Calculated properties

Within HISS, an Ag atom occupying a Li lattice site (site 1 of 3) in lithium neptunium oxide (Li3NpO4) (#69) (1 in every 12 substituted) is found to have a theoretical occupied-unoccupied gap of 4.014 eV, a net spin magnetisation per cell of 8 Bohr magnetons and a maximum local spin moment of 1.753 Bohr magnetons.
Ni substituting for V in MgVO3 (Cmcm) (1 in 6) was studied in hybrid DFT (HSE06), where its theoretical occupied-unoccupied gap equals 0.269 eV, its net spin magnetisation per cell equals 7 Bohr magnetons and its maximum local spin moment equals 1.886 Bohr magnetons.
ordered Sn0.5Ge0.5S0.75Se1.25 (#156) was studied in rev-vdW-DF2, where its theoretical occupied-unoccupied gap equals 0.000 eV.
A neutral P-on-In antisite (site 5 of 7) in In7N2PAs4 (Imm2) (28-atom cell) was studied in r2SCAN+D3(BJ)-ATM, where its theoretical occupied-unoccupied gap equals 0.000 eV.
A neutral Sb self-interstitial in In3Al4AsSb6 (#160) (42-atom supercell) was studied in hybrid DFT (HSE06), where its theoretical occupied-unoccupied gap equals 0.000 eV.
Within PBEsol0, a Ga atom occupying a Fe lattice site in β-FeSO4 (1 in every 8 substituted) is found to have a theoretical occupied-unoccupied gap of 0.703 eV, a net spin magnetisation per cell of 27 Bohr magnetons and a maximum local spin moment of 3.609 Bohr magnetons.
calcium manganese tantalum oxide (Ca2MnTaO6) (#11) was studied in hybrid DFT (HSE06), where its theoretical occupied-unoccupied gap equals 1.774 eV and its maximum local spin moment equals 3.772 Bohr magnetons.
A neutral As vacancy (site 1 of 4) in InGa6P3As4 (P1) (28-atom cell) was studied in DFT (PBEsol), where its theoretical occupied-unoccupied gap equals 0.000 eV.
An In atom occupying a Hf lattice site in strontium hafnium platinum oxide (Sr2HfPtO6) (#12) (1 in every 4 substituted) was studied in HISS (remark: doubtful: the k-points may have missed a band edge, or a crossing of bands), where its theoretical occupied-unoccupied gap equals 0.138 eV.
A neutral As-on-Nb antisite (site 5 of 5) in TaNb5As2P4 (#1) (48-atom supercell) was studied in hybrid DFT (HSE06), where its theoretical occupied-unoccupied gap equals 0.000 eV.
Within DFT (PBEsol), a neutral Fe vacancy in ruthenium iron telluride (RuFeTe4) (#10) (24-atom supercell) is found to have a theoretical occupied-unoccupied gap of 0.000 eV.
A W atom occupying an Al lattice site in 413 MAX phase Ti4AlN3 (12.5% W-doped) was studied in BEEF-vdW, where its theoretical occupied-unoccupied gap equals 0.000 eV.
An I atom occupying a Te lattice site (site 1 of 5) in ordered CdSe0.375Te0.625 (#156) (6.67% I-doped) was studied in DFT (PBEsol), where its theoretical occupied-unoccupied gap equals 0.000 eV.
Within WC, Cd substituting for Al (site 2 of 4) in ScIn3Al4N8 (P3m1) (25% Cd) (remark: doubtful: the moment doesn't fit the electron count, so bands are partly filled on this k-mesh) is found to have a theoretical occupied-unoccupied gap of 0.000 eV.
Pb substituting for In (site 3 of 3) in In3AlAs2Sb2 (Pm) (1 in 12) was studied in hybrid DFT (HSE06), where its theoretical occupied-unoccupied gap equals 0.000 eV.
A neutral Cu-on-In antisite in copper indium sulfide (CuInS2) (#160) (28-atom supercell) was studied in MGGAC, where its theoretical occupied-unoccupied gap equals 0.000 eV.